Q: What does r²SCAN give for La2Au6Al3 (R-3c)?
A: The lanthanum 5d density of states at the Fermi energy per eV per lanthanum atom is 1.17, the lanthanum 4f density of states at the Fermi energy per eV per lanthanum atom is 0.11, the gold 5d density of states at the Fermi energy per eV per gold atom is 0.072 and the aluminum 3p density of states at the Fermi energy per eV per aluminum atom is 0.37.

Q: What does r2SCAN+rVV10 give for Ba2Ag3US6 (C2/m)?
A: The effective mass of electrons along the crystallographic b axis is 4.4 m₀, the conduction-band effective mass at 5° from the normal to the (001) plane is 5.9 m₀ and the electron m* at 5° relative to the a axis is 8.1 m₀.

Task: estimate the r²SCAN result for TiNiZn2 (F-43m).
Answer: bulk modulus B 148 GPa

Q: What does r²SCAN give for MgTiNi2Bi2 (I-42d)?
A: The bulk modulus B is 100 GPa.

Q: What does r²SCAN give for SrCaB2O5 (Pbca)?
A: The convex hull distance ΔE_hull is 0.0 meV/atom, the E_coh per atom is 6.44 eV/atom and the crystal density is 3.37 g/cm^3.

Q: What does r²SCAN give for Sr4Ca3Pt2 (C2/m)?
A: The elastic constant C44 is 6.8 GPa, the elastic constant C55 is 6.2 GPa, the elastic constant C66 is 16.9 GPa, the elastic constant C15 is -1.4 GPa, the elastic constant C25 is 0.6 GPa and the elastic constant C35 is 2.3 GPa.

Q: What does r²SCAN give for LiHgPu2O8 (Cmmm)?
A: The magnitude of the spin contribution to the plutonium magnetic moment in the presence of SOC is 1.30 Bohr magnetons and the net spin magnetisation including spin-orbit coupling is 2.77 μB per formula unit.

Task: estimate the r²SCAN result for SrNi2Ge (P63/mmc).
Answer: ε2^inter(3 eV) 6.1 and ε2^inter(5 eV) 4.7

Task: estimate the r²SCAN result for ScCoAs2 (P4/nmm).
Answer: main component Vzz of the EFG tensor at Sc -1.45 ×10²¹ V/m², asymmetry parameter η of the Sc EFG tensor 0.00, size of the Sc NMR quadrupolar coupling CQ 7.69 MHz, highest ν_NQR(Sc) 1.65 MHz, main component Vzz of the EFG tensor at Co -0.10 ×10²¹ V/m² and asymmetry parameter η of the Co EFG tensor 0.00

Q: What does r2SCAN+rVV10 shifted to the HSE06 gap give for K2PdSb2 (Cmcm)?
A: The static index of refraction (electronic only) is 3.21, the electronic part of the relative permittivity (εel) is 10.3, the 589 nm refractive index is 3.95, the Δn(λ → ∞) is 0.395, the refractive-index anisotropy at 589 nm is 1.495 and the direct absorption edge (α = 1 μm⁻¹) is 1.60 eV.

Q: What does r2SCAN+rVV10 give for Ag2TaF8 (C2/m)?
A: The elastic constant C46 is 1.6 GPa.

Q: What does r²SCAN give for Zr5Pb3S (P63/mcm)?
A: The N(EF) including spin-orbit coupling is 0.43 per eV per atom.